Simulation summary

compound & space group & case & functional & remark & result \\
\hline
alpha-Al₂O₃ & - & phosphorus substituting for oxygen & r²SCAN & - & distance from the P atom to its nearest neighbour, Al (charge -1) 2.08 Å; displacement of the P atom from the lattice site (charge -1) 0.13 Å \\
InAl₇N₈ & #8 & phosphorus substituting for nitrogen, atomically ordered alloy, substitution at the 2a Wyckoff site, 4 neighbouring Al atoms, average site–Al distance 1.94 Å & HSE & this charge state isn't settled & distance from the P atom to its nearest neighbour, Al (charge 0) 2.23 Å; displacement of the P atom from the lattice site (charge 0) 0.06 Å \\
ScAl₇N₈ & #8 & phosphorus substituting for nitrogen, atomically ordered alloy, substitution at the 2a Wyckoff site, 4 neighbouring Al atoms, average site–Al distance 1.94 Å & DD-RSH-CAM & - & distance from the P atom to its nearest neighbour, Al (charge 0) 2.24 Å; displacement of the P atom from the lattice site (charge 0) 0.03 Å \\